Calculations on a substitutional manganese impurity at the aluminum site (Mn_{Al}) in corundum (aluminum(III) oxide) (charge 0, spin 2, about C1 symmetry, nucleus: Al with 6 O at 1.85 to 1.97 Å, 2.81 Å from the atom with the most spin) with HSE06 yield a net spin on the atom (in its Voronoi cell) of 0.002 electrons and a net s spin on the atom (in its PAW sphere) of 0.001 electrons. Calculations on the complex formed by a substitutional gallium impurity at the silicon site and a substitutional sulfur impurity at the carbon site (Ga_{Si}–S_{C}) in 4H-carborundum (4H polytype, charge 0, spin 1/2, on the hexagonal site of C and the hexagonal site of Si, about C1 symmetry, nucleus: Si with 3 C at 1.83 to 1.84 Å and 1 S at 2.19 Å, with the most spin) with HSE06 (remark: may not be the lowest state of this charge; the cell is far too small for this state; sensitive to the k-mesh) yield a net spin on the atom (in its Voronoi cell) of 0.114 electrons, a net s spin on the atom (in its PAW sphere) of 0.004 electrons, a net p spin on the atom (in its PAW sphere) of 0.040 electrons and a net d spin on the atom (in its PAW sphere) of 0.008 electrons. With HSE06, we obtain for C on O's site next to Zr on Hf's site in monoclinic HfO2 in P21/c (charge +3, spin 1/2, on the O site with 3 Hf at a mean 2.08 Å, about C1 symmetry, nucleus: Hf with 6 O at 2.03 to 2.28 Å and 1 C at 2.45 Å, 2.45 Å from the atom with the most spin) a net spin on the atom (in its Voronoi cell) of 0.050 electrons, a net s spin on the atom (in its PAW sphere) of 0.002 electrons, a net p spin on the atom (in its PAW sphere) of 0.004 electrons and a net d spin on the atom (in its PAW sphere) of 0.038 electrons. Calculations on the complex formed by a substitutional zinc atom and a lithium interstitial defect (Zn_{Si}–Li_{i}) in diamond cubic elemental silicon in Fd-3m, No. 227 (charge 0, spin 1/2, about C1 symmetry, nucleus: Si with 4 Si at 2.36 to 2.37 Å, 3.82 Å from the atom with the most spin) with PBEsol on HSE06 geometries (remark: probably depends on the cell's size) yield a net spin on the atom (in its Voronoi cell) of 0.025 electrons. Calculations on the complex formed by a substitutional carbon impurity at the nitrogen site and a substitutional scandium impurity at the aluminum site (C_{N}–Sc_{Al}) in w-aluminium nitride (charge 0, spin 1/2, about C3v symmetry, nucleus: Sc with 3 N at 2.04 to 2.05 Å and 1 C at 2.12 Å, part of the defect, 2.12 Å from the atom with the most spin) with r²SCAN on HSE06 geometries yield a net spin on the atom (in its Voronoi cell) of 0.141 electrons. With DD-PBE0 on HSE06 geometries, we obtain for the complex formed by a substitutional oxygen impurity at the arsenic site and a substitutional silicon impurity at the gallium site (O_{As}–Si_{Ga}) in zincblende gallium monoarsenide (charge +1, spin 1/2, about C1 symmetry, nucleus: Ga with 3 As at 2.45 to 2.48 Å, with the most spin) (remark: this charge is never the stable one) a net spin on the atom (in its Voronoi cell) of 0.355 electrons. With PBEsol on HSE06 geometries, we obtain for a substitutional ruthenium impurity at the tin site (Ru_{Sn}) in rutile tin(IV) oxide (charge 0, spin 1, about D2h symmetry, nucleus: Ru with 6 O at 1.98 to 2.01 Å, part of the defect and with the most spin) a net spin on the atom (in its Voronoi cell) of 1.407 electrons. With PBEsol on HSE06 geometries, we obtain for the complex formed by a substitutional aluminum impurity at the lanthanum site and the oxygen self-interstitial (Al_{La}–O_{i}) in hexagonal lanthanum sesquioxide in P-3m1, No. 164 (charge +1, spin 1/2, about C1 symmetry, nucleus: La with 7 O at 2.34 to 2.82 Å, 5.02 Å from the atom with the most spin) a net spin on the atom (in its Voronoi cell) of 0.003 electrons.